Q: What does PET-MAD-S 1.6 (machine-learned potential) give for Cs2AsCl5 (space group I4mm)?
A: The Hill-averaged shear modulus GH is 6.16 GPa, the modulus of elasticity (Hill average) is 15.57 GPa, the elastic constant C11 is 17.66 GPa, the elastic constant C12 is 6.06 GPa, the elastic constant C13 is 8.61 GPa and the elastic constant C33 is 17.52 GPa.

Q: What does PET-OMat-S (machine-learned potential) give for ZrAuGa (space group F-43m)?
A: The Hill-averaged shear modulus GH is 47.97 GPa, the modulus of elasticity (Hill average) is 127.0 GPa, the elastic constant C11 is 167.3 GPa, the elastic constant C12 is 96.71 GPa, the elastic constant C44 is 58.89 GPa and the ν_VRH is 0.324.

Q: What does SevenNet-0 (machine-learned potential) give for BaPb5Sr2Ta4O18 (space group P-6)?
A: The Hill-averaged shear modulus GH is 25.08 GPa, the modulus of elasticity (Hill average) is 68.22 GPa, the highest phonon frequency at q = 0 for the cell used in the calculation is 750.4 cm⁻¹, the mixing energy relative to Ba3SrTa2O9 and Pb3SrTa2O9 in the P63/m structure is -6.877 meV atom⁻¹, the ν_VRH is 0.360 and the polycrystalline longitudinal sound velocity is 3.824 km/s.

Q: What does PET-OMAD-S (machine-learned potential) give for Ti3GaC (space group Pm-3m)?
A: The Hill-averaged shear modulus GH is 80.34 GPa, the modulus of elasticity (Hill average) is 203.9 GPa, the elastic constant C11 is 306.2 GPa, the elastic constant C12 is 67.70 GPa, the elastic constant C44 is 61.37 GPa and the highest phonon frequency at q = 0 for the cell used in the calculation is 721.9 cm⁻¹.

Q: What does PET-OMAD-S (machine-learned potential) give for CoPd2Al3 (space group P-3m1)?
A: The Hill-averaged shear modulus GH is 41.67 GPa, the modulus of elasticity (Hill average) is 115.2 GPa, the highest phonon frequency at q = 0 for the cell used in the calculation is 319.1 cm⁻¹, the mixing energy relative to PdAl and CoAl in the Pm-3m structure is 65.09 meV atom⁻¹, the ν_VRH is 0.383 and the polycrystalline longitudinal sound velocity is 5.441 km/s.

Q: What does PBEsol give for Ti2PtRhCu2Al2 (space group P-4m2)?
A: The Hill-averaged shear modulus GH is 46.90 GPa, the modulus of elasticity (Hill average) is 129.4 GPa, the elastic constant C11 is 276.2 GPa, the elastic constant C12 is 93.44 GPa, the elastic constant C13 is 168.2 GPa and the elastic constant C33 is 203.2 GPa.

Q: What does LDA give for Rb2In2PbSn (space group P4mm)?
A: The Hill-averaged shear modulus GH is 10.51 GPa, the modulus of elasticity (Hill average) is 27.37 GPa, the elastic constant C11 is 40.46 GPa, the elastic constant C12 is 23.23 GPa, the elastic constant C13 is 13.21 GPa and the elastic constant C33 is 32.09 GPa.

Q: What does LDA give for Al2S2Te (space group I41md)?
A: The Hill-averaged shear modulus GH is 21.49 GPa, the modulus of elasticity (Hill average) is 52.22 GPa, the elastic constant C11 is 64.62 GPa, the elastic constant C12 is 10.68 GPa, the elastic constant C13 is 16.96 GPa and the elastic constant C33 is 56.38 GPa.

Task: estimate the PET-OMAD-S (machine-learned potential) result for Ba2NCl (space group R-3m).
Answer: Hill-averaged shear modulus GH 18.02 GPa, modulus of elasticity (Hill average) 46.94 GPa, elastic constant C11 65.52 GPa, elastic constant C12 23.12 GPa, elastic constant C13 28.32 GPa and elastic constant C33 66.42 GPa

Q: What does SevenNet-0 (machine-learned potential) give for Ag2Pd2Ni (space group P2/m)?
A: The Hill-averaged shear modulus GH is 32.64 GPa, the modulus of elasticity (Hill average) is 90.22 GPa, the highest phonon frequency at q = 0 for the cell used in the calculation is 210.2 cm⁻¹, the mixing energy relative to Pd4Ni and Ag4Ni in the R-3m structure is -46.87 meV atom⁻¹, the ν_VRH is 0.382 and the polycrystalline longitudinal sound velocity is 4.053 km/s.

Task: estimate the MACE-MPA-0+D3(BJ) (machine-learned potential) result for CsLiCu2Br4 (space group I222).
Answer: Hill-averaged shear modulus GH 3.97 GPa, modulus of elasticity (Hill average) 10.70 GPa, ν_VRH 0.347, polycrystalline longitudinal sound velocity 2.087 km/s, transverse wave speed cT in a polycrystalline solid 1.011 km/s and Debye temperature from elastic constants 107.3 K

Q: What does PET-OMAD-S (machine-learned potential) give for K2Au2ICl3 (space group Cm)?
A: The Hill-averaged shear modulus GH is 2.24 GPa, the modulus of elasticity (Hill average) is 6.03 GPa, the highest phonon frequency at q = 0 for the cell used in the calculation is 339.8 cm⁻¹, the ν_VRH is 0.346, the polycrystalline longitudinal sound velocity is 1.512 km/s and the transverse wave speed cT in a polycrystalline solid is 0.733 km/s.